Calculated properties

| formula | case | functional | remark | molecular adsorption energy (negative if bound) [eV] |
|---|---|---|---|---|
| bare W(110) slab | AlCl3 adsorbed on a full inhibitor layer of aniline (bound by aniline → C6H6N* + ½ H2; 2.7 per nm²), less one molecule per cell,, A = 1.48 nm² per cell | optB88-vdW//r²SCAN+rVV10 | not checked against measurements | -3.10 |
| amorphous InGaZnO4 with 6.9×10¹⁴ OH/cm² | bis(ethylbenzene)molybdenum adsorbed, A = 1.16 nm² per cell | rev-vdW-DF2//r²SCAN+rVV10 | not checked against measurements; an electron probably moves on adsorption; one patch of a glass that a learned potential made; the slab has a lower form | -1.25 |
| amorphous SiO2 with 4.1×10¹⁴ OH/cm² | MoCl5 adsorbed on a full inhibitor layer of benzoic acid (bound by PhCOOH + OH* → C7H5O2* + H2O; 3.4 per nm²), less one molecule per cell,, A = 1.45 nm² per cell | optB88-vdW//r²SCAN+rVV10 | not checked against measurements; one patch of a glass that a learned potential made; the slab has a lower form | -1.49 |
| bare Ru(0001) | tetrakis(dimethylamido)hafnium adsorbed on a full inhibitor layer of 1-octanethiol (bound by OctSH → C8H17S* + ½ H2; 5.7 per nm²), 1.57 nm² cell | rev-vdW-DF2//r²SCAN+rVV10 | not checked against measurements | -0.44 |
| bare Cu(111) slab | (tert-butylimido)tris(dimethylamido)tantalum adsorbed on a full inhibitor layer of butanethiol (bound by BuSH → C4H9S* + ½ H2; 6.1 per nm²), A = 1.48 nm² per cell | r²SCAN+rVV10 | not checked against measurements | -0.56 |
| amorphous Si3N4 with 4.3 NH2 and 4.3 NH per 100 Å² of surface | Si(NCO)4 adsorbed, A = 1.16 nm² per cell | rev-vdW-DF2//r²SCAN+rVV10 | not checked against measurements; one patch of a glass that a learned potential made; the slab has a lower form | -0.81 |
| amorphous HfO2 with 6.7 OH per nm² | H2O adsorbed on a full inhibitor layer of pivalic acid (bound by tBuCOOH + OH* → C5H9O2* + H2O; 3.3 per nm²), 1.19 nm² cell | r²SCAN+rVV10 | this method missed its lab check on layers' densities and losses; includes a rearrangement of the surface; one patch of a glass that a learned potential made | -0.97 |
| bare Pt(111) slab | MoO2Cl2 adsorbed on a full inhibitor layer of butanal (bound by butanal → C4H7O* + ½ H2; 5.4 per nm²), less one molecule per cell,, A = 1.67 nm² per cell | r²SCAN+rVV10 | not checked against measurements; it binds more strongly between the inhibitors; the reference layer relaxed to a lower form | -0.70 |
| bare TaN(100), cubic phase, distorted | dicarbonyl(cyclopentadienyl)(ethyl)ruthenium adsorbed, A = 1.54 nm² per cell | optB88-vdW//r²SCAN+rVV10 | not checked against measurements; a structure isn't fully relaxed; its electronic state is in doubt; the ideal slab's distortion is peculiar to this cell | -2.66 |
| bare TiN(100) surface | Mo(CO)6 adsorbed on a full inhibitor layer of benzotriazole (bound by benzotriazole → C6H4N3* + ½ H2; 5.0 per nm²), A = 1.78 nm² per cell | r²SCAN+rVV10 | not checked against measurements | -0.39 |
| a-MoO3 surface (4.1 OH nm⁻²) representing the native oxide of molybdenum | H2O adsorbed on a full inhibitor layer of pyridine (bound by pyridine → C5H4N* + H*; 2.0 per nm²), A = 1.46 nm² per cell | optB88-vdW//r²SCAN+rVV10 | r2SCAN+rVV10 missed its lab check on layers' densities and losses; a structure isn't fully relaxed; its electronic state is in doubt; one patch of a glass that a learned potential made | -0.52 |
| (2×1)-reconstructed Si(100) with each dimer capped by one OH and one H (OH groups all on the same side of the row) | tetrakis(ethylmethylamido)hafnium adsorbed, A = 1.18 nm² per cell | ωB97M-V//r²SCAN+rVV10 | not checked against measurements; crowded by its periodic images | -1.34 |
| amorphous Al2O3 with 7.2×10¹⁴ OH/cm² | (cyclopentadienyl)indium adsorbed on a full inhibitor layer of aniline (bound by aniline + OH* → C6H6N* + H2O; 4.5 per nm²), less one molecule per cell,, A = 1.11 nm² per cell | rev-vdW-DF2//r²SCAN+rVV10 | not checked against measurements; one patch of a glass that a learned potential made; the slab has a lower form | -0.39 |
| Cu2O(100) surface bearing 5.6 bridging OH groups per nm², representing the native oxide of copper | HfCl4 adsorbed on a full inhibitor layer of acetic acid (bound by AcOH + OH* → C2H3O2* + H2O; 5.6 per nm²), A = 1.43 nm² per cell | rev-vdW-DF2//r²SCAN+rVV10 | not checked against measurements | -1.35 |
| bare Mo(110) | (1,3-cyclohexadiene)(p-cymene)ruthenium adsorbed, 1.12 nm² cell | RPBE//r²SCAN+rVV10 | not checked against measurements; crowded by its periodic images; the adsorbed molecule has a nearly broken bond | -1.30 |
| bare TiC(100) surface | tetrakis(dimethylamido)hafnium adsorbed on a full inhibitor layer of butanethiol (bound by BuSH → C4H9S* + H*; 2.5 per nm²), less one molecule per cell,, A = 1.21 nm² per cell | optB88-vdW//r²SCAN+rVV10 | not checked against measurements; crowded by its periodic images | -2.02 |